r2SCAN meta-GGA run on Co5PdPt2 (I4/mmm) finished: Co–Co nearest-neighbor distance = 2.61 Å, nearest-neighbour Co–Pd distance = 2.61 Å, nearest-neighbour Co–Pt distance = 2.61 Å
r2SCAN meta-GGA run on LaCrSe3 (Pnma) finished: average Bader volume per La atom = 21.0 Å³, average Bader volume per Cr atom = 10.9 Å³, average Bader volume per Se atom = 27.4 Å³
r2SCAN meta-GGA run on BaRh6Ge4 (P-6m2) finished: ħω_p (intraband, unscreened) = 3.00 eV, unscreened plasma energy (minimum over polarisation directions) = 2.86 eV, energy of the lowest plasmon mode = 19.02 eV, −Re(ε)/Im(ε) at a wavelength of 633 nm = 0.02, total solar absorptance of an opaque surface = 44 %, light transmittance τ_v of a 10 nm layer = 23 %
r2SCAN meta-GGA run on Sc3CuZn2 (P4/mmm) (remark: metallic, and in good metals electrons carry most of the heat) finished: bulk-to-shear modulus ratio = 1.82, longitudinal wave speed c_L = 5.44 km s⁻¹, shear sound velocity = 3.07 km s⁻¹, average elastic wave velocity v_m = 3.41 km s⁻¹, θ_D = 388 K, minimal lattice thermal conductivity (k_min) = 0.94 W/(m·K)